With r2SCAN, we obtain for K3FeO3 [C2/m] a net moment of 0.00 μB per atom.
Calculations on Mg2SbN [P6_3/mmc] with r²SCAN+rVV10 yield a net moment of 0.00 μB per atom.
With r2SCAN, we obtain for Sc2O2Se [P63/mmc] a net moment of 0.00 μB per atom.
With HSE06, we obtain for Ca3N2 [R-3c] a net moment of 0.00 μB per atom.
Calculations on CeFe2GeC [Cmcm] with r2SCAN yield a net moment of 0.00 μB per atom.
Calculations on Ba3Sc2O6 [I4/mmm] with r2SCAN yield a net moment of 0.00 μB per atom.
With r2SCAN, we obtain for SnSiTe3 [P-31m] a net moment of 0.00 μB per atom.
Calculations on Nd3AlSe6 [Cmc21] with r²SCAN+rVV10 (remark: 4f moments left out) yield a net moment of 0.00 μB per atom.
Calculations on Na2AlF5 [Cmcm] with r2SCAN yield a net moment of 0.00 μB per atom.
With r2SCAN, we obtain for ZrTe [P-6m2] a net moment of 0.00 μB per atom.
With HSE06, we obtain for Ca2SiSe4 [Pnma] a net moment of 0.00 μB per atom.
With r2SCAN, we obtain for NbW2 [Fmmm] a net moment of 0.00 μB per atom.